{"compound": "clean Si(001)-2×1", "system": "reaction SbH3(g) → SbH2* + H* (dissociative adsorption) at the two atoms of one dimer (bare Si and bare Si), 2.36 nm² cell", "method": "HSE06-D3(BJ)//r2SCAN+rVV10", "remark": "r2SCAN+rVV10 missed its lab check on barriers; a lower path may exist", "E_a from the adsorbed state [eV]": 0.59, "apparent barrier referenced to separated reactants [eV]": -0.62, "E_a,rev [eV]": 2.19}
{"compound": "hydroxylated α-cristobalite SiO2(101) with 4.9 single silanols per nm²", "system": "etch step (*O)3SiF + H2O(g) → (*O)2SiF(OH) + *OH (H2O breaking the Si-O back bond), surface area of 1.63 nm² per cell", "method": "ωB97M-V//r2SCAN+rVV10", "remark": "r2SCAN+rVV10 missed its lab check on barriers; a higher saddle may lie on the way", "E_a from the adsorbed state [eV]": 1.77, "energy of the TS referenced to the separated reactants [eV]": 1.14, "reverse reaction barrier [eV]": 0.69}